Simulation summary

| crystal | space group | system | functional | remark | result |
|---|---|---|---|---|---|
| bare ruthenium(0001) | - | tricarbonyl(trimethylenemethane)ruthenium adsorbed on a full inhibitor layer of benzotriazole (bound by benzotriazole → C6H5N3*; 1.9 per nm²), 1.57 nm² cell | optB88-vdW//r2SCAN+rVV10 | not checked against measurements | molecular adsorption energy, E(surface + molecule) − E(surface) − E(molecule) -0.88 eV |
| In-Ga-Zn oxide (amorphous, 3:1:2 metal atomic ratio) | - | O atom (bonded to 2 In and 1 Ga; 3.13 Å from the defect) at an O vacancy holding one H (charge +1; as H on metal; the missing O was bonded to 3 In; nearest metals In at 2.0 Å, In at 2.0 Å, In at 2.2 Å, Ga at 3.5 Å and Zn at 3.7 Å) | LAK on r2SCAN geometries | such values missed their lab check; a learned potential made the glass | ¹⁷O quadrupolar coupling constant C_Q 4.86 MHz |
| the gas-phase dissociative electron attachment e⁻ + Ga(EtCp)Me2 → GaMe2 + EtCp⁻ | - | - | r2SCAN-D4//ωB97X-D3(BJ) | not checked against measurements | 0 K thermochemical threshold energy 1.20 eV |
| HfZrO₄ | Pc | Hᵢ–C_O complex, polar orthorhombic phase, Hf and Zr in alternate (001) planes, charge 0, spin 1/2, on the O site with 2 Hf and 1 Zr at a mean 2.11 Å, about C1 symmetry, nucleus: Hf with 6 O at 2.05 to 2.23 Å, 1 C at 2.29 Å and 1 H at 2.48 Å, 2.29 Å from the atom with the most spin | PBEsol on HSE06 geometries | this charge is never the stable one; the isotropic part lacks core polarization | A_iso(¹⁷⁷Hf) 88.5 MHz; axial hyperfine constant b of hafnium-177 with A∥ = a + 2b 13.0 MHz |
| aqueous species WO₂(C₆H₄O₂)(OH)(H₂O)⁻ | - | distorted octahedral, singlet, ligand bound by 2 phenolic O; ligand, in any protonation state: catecholate | ωB97M-V/SMD//B3LYP-D4 with no outer waters | - | E_HOMO -7.798 eV; lowest virtual orbital energy ε_L (possibly a diffuse state) 0.865 eV; gas-to-solution transfer energy (continuum solvent model) -282.3 kJ mol⁻¹; dipole moment about the center of mass 8.86 D |
| bare (010) surface of NiSi (space group Pnma, b < a and b < c) | - | reacted CF3COOH (split into OH (on Si) and C2F3O (on Ni and Si)), coverage 0.89 per nm² | r2SCAN on r2SCAN+rVV10 geometries | the thin slab distorts; the surface is metastable, as it has a lower form; other products may be lower | adsorbate-modified work function 5.37 eV |
| a 5-atom Mn cluster on bare TiN(111), ending in Ti | - | unreacted with the surface | DFT (PBEsol) | the same calculation in r2SCAN+rVV10 missed its lab check; the slab's magnetism may be an artefact | energy of the heaped or upright form less the flat-lying form 1.18 eV |
| OH-terminated amorphous Al₂O₃ (7.2 OH nm⁻²) | - | reaction OH* + HCOOH → O2CH* + H2O, 1.11 nm² cell | r2SCAN+rVV10 | this method missed its lab check on barriers; includes a surface proton's move; one patch of a glass that a learned potential made; the slab has a lower form | activation energy from the adsorbed state 0.13 eV |
| HfO2 | Pca21 | interstitial W | DFT (r2SCAN) | - | tungsten Bader net charge at a total defect charge of 0 0.94 e |
| the gas-phase oxidative addition Ni(PF3)3 + SiH4 → NiH(SiH3)(PF3)3 | - | - | r2SCAN-D4//ωB97X-D3(BJ) | the same calculation in ωB97M-V missed its lab check on transition metals' reaction enthalpies; a species has a lower, rearranged form; a species is a high-lying triplet, not what would really form | enthalpy of reaction at 298 K 147.1 kJ mol⁻¹ |
| niobium at the coincidence-lattice interface of molybdenum (110) with the tantalum-terminated (0001) face of WC-type TaN | - | one solute atom per 1.05 nm², matched at 15:14 surface cells, rotated by 0.4°, TaN strained by 1.4% and -0.7% | DFT (r2SCAN) | this method missed its lab check; an idealized interface, with no sites tried inside the TaN; the host has moments that may be an artifact | change in ideal work of separation per segregant atom, Rice-Wang thermodynamic model, segregant on the Mo fracture surface (negative if embrittling) -0.24 eV; W_sep(segregated) − W_sep(clean), solute on the Mo free surface -0.04 J/m² |
| gas-phase reaction Al(iPr-amd)Cl2 → Al(CH3CH(CH3)NC(CH3)NCHCH3)Cl2 + CH3 | - | iPr-amd: N,N'-diisopropylacetamidinate | ωB97M(2)//PBE0-D3(BJ) | not checked against measurements | reaction enthalpy at 298 K 338.1 kJ mol⁻¹ |
| *SiHI₂ → *SiHI + *I on C54-TiSi₂(111) (Si-terminated) | - | - | harmonic transition-state theory on RPBE//rev-vdW-DF2 | - | log10 k_f(200 °C) in s⁻¹ 12.0; log10 k_f(300 °C) in s⁻¹ 12.0; log10 k_f(400 °C) in s⁻¹ 12.1; lg(k_rev/s⁻¹) at 300 °C, site-normalised, unit coverages 9.4 |
| Pca2₁ Hf₀.₅Zr₀.₅O₂ with 6.25% La on cation sites, compensated by vacancies on 1.56% of O sites | - | clamped to the polar phase's (111) plane at -3% biaxial strain, in its own lowest orientation, one quasi-random Hf15Zr15La2O63 cell | r2SCAN+rVV10 | - | effective coordination number of La 7.0; mean bond length at La sites 2.392 Å; effective coordination number of Hf 6.6; mean bond length at Hf sites 2.111 Å; effective coordination number of Zr 6.5; mean bond length at Zr sites 2.118 Å |
| BH overlayer on Rh(211) | - | 1.07 nm² cell | rev-vdW-DF2 | - | work function for an areal density of 20.6 adsorbates per nm² 5.00 eV; mean Bader charge per adsorbate at 20.6 per nm² 0.13 e; work function for an areal density of 22.5 adsorbates per nm² 4.80 eV; mean Bader charge per adsorbate at 22.5 per nm² 0.11 e |
| Ir | Fm3̄m | Au replacing Ir at the coherent twin interface with (111) twin plane | DFT (r2SCAN) | - | gold Bader net charge at the nearest site to the fault plane -0.13 e; nearest-neighbour distance of Au at the site closest to the fault plane 2.76 Å; gold Bader net charge away from the fault (bulk-like site) -0.12 e; distance between Au and its closest neighboring atom, far from the fault 2.759 Å; relaxation volume Ω_rel in the bulk-like region distant from the fault 2.9 Å³ |
| interstitial F at the Σ11 (113)[11̄0] symmetric tilt grain boundary in fluorite CoSi₂ | - | one solute atom per 0.94 nm² | DFT (PBEsol) | not checked against measurements; the fracture surfaces are metastable | solute-induced change in the work of separation per solute atom in the Rice-Wang model, lowest-energy site on either fracture surface (negative = embrittling) -1.91 eV |
| InGaZnO4 | P2/m | N on O's site next to a vacancy of O, Ga and Zn ordered in rows, charge 0, spin 1/2, on the O site with 2 Ga and 2 Zn at a mean 1.99 Å and the O site with 2 Ga and 2 Zn at a mean 2.03 Å, about C1 symmetry, nucleus: In with 6 O at 2.15 to 2.23 Å, 3.64 Å from the atom with the most spin | hybrid DFT (HSE06) | this charge is never the stable one; the isotropic part lacks core polarization | isotropic hyperfine coupling constant a_iso for ¹¹⁵In 79.3 MHz; anisotropic ¹¹⁵In hyperfine interaction constant b (A∥ = a + 2b) 2.12 MHz |
| methylated amorphous SiO₂ as a model for SiOCH, with 2.8 Si–CH₃ nm⁻² and 1.4 OH nm⁻² | - | reaction O-H* + Ru(C6H6)(chd) → O-Ru(C6H6)(chd·H)* (Ru(C6H6)(chd) = (benzene)(1,3-cyclohexadiene)ruthenium) at a full inhibitor layer of (dimethylamino)trimethylsilane (bound by SiMe3(NMe2) + H* → SiC3H9* + C2H7N; 0.7 per nm²), 1.45 nm² cell, gas at 10 Pa | transition-state theory on r2SCAN+rVV10 | not checked against measurements; one patch of a glass that a learned potential made; the slab may have a lower form; with estimated vibrations | Arrhenius activation energy of the reaction from the adsorbed state at 250 °C 1.64 eV; log10 of the pre-exponential factor for the reaction from the adsorbed state in s⁻¹ at 250 °C 11.5; log10(k/s⁻¹) from the adsorbed state at 250 °C -4.2; log10 of the reverse rate constant in s⁻¹ at 250 °C 2.7; lg(r_f / s⁻¹) per site, reverse reaction excluded, T = 250 °C -13.0 |
| gaseous Al(vinyl)Cl⁻ | - | anion of: chloro(vinyl)aluminium | ωB97M-V//ωB97X-D3(BJ) | - | ground state multiplicity M 1 |
| CaPd₂As₂ | I4/mmm | r2SCAN structure | hybrid DFT (HSE06) | - | v_F (Fermi-surface average) 8.39 ×10⁵ m/s |
| gas-phase reaction Ti(nBu)(NMe2)3 → Ti(NMe2)3 + nBu | - | - | CCSD(T)//PBE0-D3(BJ) | - | bond-breaking enthalpy at 298 K 273.3 kJ mol⁻¹ |
| Si | - | O_Si center, charge 0, atom: Si with 4 Si at 2.34 to 2.35 Å, 3.2 Å from the defect | r2SCAN ΔSCF | such values missed their lab check; one k-point can split like atoms by about 0.3 eV; the frozen core may make Si's shifts 10 to 20% too large | Si 2p BE shift vs. pristine crystal -0.13 eV; initial-state contribution to the Si 2p core-level shift relative to the perfect crystal -0.15 eV; final-state contribution to the Si 2p core-level shift relative to the perfect crystal 0.02 eV |
| W-doped monoclinic HfO₂ (P21/c) with 6.25% of cation sites doped and charge-compensating cation vacancies on 3.12% of cation sites | - | stress-free, one quasi-random Hf29W2O64 cell | hybrid DFT (HSE06) | not checked against measurements | mean high-frequency relative permittivity 4.34 |